Calculated properties

Task: estimate the DFT (r2SCAN) result for Sr2Ca2P2O in I4/mmm.
Answer: compression modulus 61 GPa

Task: estimate the DFT (r2SCAN) result for CoNiPt2 in P4/mmm (remark: metallic, and in good metals electrons carry most of the heat).
Answer: bulk/shear modulus ratio 2.18, longitudinal wave velocity 4.80 km s⁻¹, transverse wave speed cT 2.56 km s⁻¹, average sound speed v_avg 2.86 km s⁻¹, Debye temperature TD 360 K and minimum phonon thermal conductivity 0.99 W/m·K

Task: estimate the r2SCAN shifted to the HSE06 gap result for K3Sr(CO3)(PO4) in P21/m.
Answer: static index of refraction (electronic only) 1.54, electronic dielectric constant 2.38, n(589 nm) 1.56, optical birefringence (λ → ∞) 0.059, 589 nm birefringence 0.062 and Abbe's number 71

Task: estimate the DFT (r2SCAN) result for Zr4Zn in I4/m.
Answer: spontaneous magnetization 0.047 T and spin polarization ratio at the Fermi level 15 %

Q: What does DFT (r2SCAN) give for Sc4FeCu3 in P4/mmm?
A: The total magnetic moment per atom is 0.00 μ_B/atom.

Task: estimate the DFT (r2SCAN) result for Y6Zn5In in Immm.
Answer: C_abs/V of a small sphere in water (400–700 nm) 15 μm²/μm³ and C_abs/V of a small sphere in water (700–1350 nm) 5.3 μm²/μm³

Task: estimate the DFT (r2SCAN) result for ScInO in R-3m.
Answer: O 2p orbital occupancy per atom 4.9 and centroid of the occupied O 2p PDOS (EF = 0) -6.29 eV

Q: What does r2SCAN+rVV10 give for NaI2 in C2/c?
A: The density of states at the Fermi energy is 0.16 per eV per atom.